DFT results

Formula  System  Theory  Remark  Result
amorphous mixed oxide of indium, gallium and zinc in the atomic proportions 3:2:1  In atom (bonded to 5 O; to 4 O without the defect; 3.13 Å from the defect) at an O vacancy with one H 2.8 Å away (charge -1; as H on metal; the missing O was bonded to 4 In; the metals nearest to the vacant site are In at 1.7 Å, In at 2.0 Å, In at 2.2 Å, In at 2.4 Å and Ga at 3.4 Å)  HSE06 on r2SCAN geometries  such values missed their lab check, which had only other elements; a learned potential made the glass; it may ionize in a larger cell; metals trap two of the electrons, and in HSE06 such forms are almost never as stable as charge +1  ¹¹⁵In NQCC (C_Q) -375 MHz
a-InGaO (In:Ga = 1:1)  In atom (with a share of the trapped electrons; neighbours O at 2.02, 2.09 and 2.23 Å; nearest metal Ga at 2.69 Å; 1.57 Å from the defect) at an O vacancy holding one H (charge -1; as H on metal; the missing O was bonded to 3 In and 1 Ga; nearest metals In at 1.6 Å, Ga at 1.7 Å, In at 2.4 Å, In at 2.4 Å and Ga at 3.6 Å)  HSE06 on r2SCAN geometries  such values missed their lab check, which had only other elements; a learned potential made the glass; metals trap two of the electrons, and in HSE06 such forms are almost never as stable as charge +1  ¹¹⁵In NQCC (C_Q) 392 MHz; electric field gradient asymmetry parameter 0.79
amorphous mixed oxide of indium, gallium and zinc in the atomic proportions 2:1:3  In atom (bonded to 4 O at 2.04 to 2.10 Å), no defects, quench #3  HSE06 on r2SCAN geometries  such values missed their lab check, which had only other elements; a learned potential made the glass  ¹¹⁵In NQCC (C_Q) -164 MHz
a-InZnO (In:Zn = 1:2)  In atom (bonded to 5 O; 3.42 Å from the defect) at an O vacancy holding one H (charge +1; as H on metal; the missing O was bonded to 1 In and 3 Zn; nearest metals Zn at 1.9 Å, Zn at 1.9 Å, In at 2.4 Å, Zn at 2.8 Å and In at 3.0 Å)  r2SCAN  such values missed their lab check, which had only other elements; a learned potential made the glass; includes a lasting rearrangement of the glass  ¹¹⁵In NQCC (C_Q) -280 MHz; electric field gradient asymmetry parameter 0.87
amorphous mixed oxide of indium, gallium and zinc in the atomic proportions 5:1:3  In atom (neighbours O at 2.14, 2.14, 2.14, 2.26, 2.33 and 2.45 Å; nearest metal Zn at 3.06 Å; 2.08 Å from the defect) at an O vacancy (charge +2; the missing O was bonded to 2 In and 2 Zn; nearest metals In at 2.1 Å, Zn at 2.4 Å, In at 2.5 Å, Zn at 2.7 Å and Zn at 2.9 Å)  LAK on r2SCAN geometries  such values missed their lab check, which had only other elements; a learned potential made the glass; includes a lasting rearrangement of the glass  ¹¹⁵In NQCC (C_Q) -221 MHz; electric field gradient asymmetry parameter 0.61
amorphous mixed oxide of indium, gallium and zinc in the atomic proportions 2:3:1  In atom (bonded to 5 O at 2.05 to 2.23 Å), no defects, quench #8  HSE06 on r2SCAN geometries  such values missed their lab check, which had only other elements; a learned potential made the glass  ¹¹⁵In NQCC (C_Q) 352 MHz
amorphous mixed oxide of indium, gallium and zinc in the atomic proportions 2:1:2  In atom (bonded to 4 O; 3.13 Å from the defect) at two interstitial H from a split H2 (charge 0; as one H on metal and a hydroxyl; the metals nearest to either H are Zn at 1.6 Å, In at 2.7 Å, In at 2.8 Å, Zn at 2.8 Å and In at 3.1 Å)  LAK on r2SCAN geometries  such values missed their lab check, which had only other elements; a learned potential made the glass  ¹¹⁵In NQCC (C_Q) -288 MHz
amorphous mixed oxide of indium, gallium and zinc in the atomic proportions 3:1:2  In atom (bonded to 6 O; 2.85 Å from the defect) at interstitial H (charge -1; as a hydroxyl; nearest metals Ga at 2.3 Å, Zn at 2.6 Å, In at 2.7 Å, Ga at 2.8 Å and In at 2.8 Å)  LAK on r2SCAN geometries  such values missed their lab check, which had only other elements; a learned potential made the glass; it may ionize in a larger cell; metals trap two of the electrons, and in HSE06 such forms are almost never as stable as charge +1  ¹¹⁵In NQCC (C_Q) -114 MHz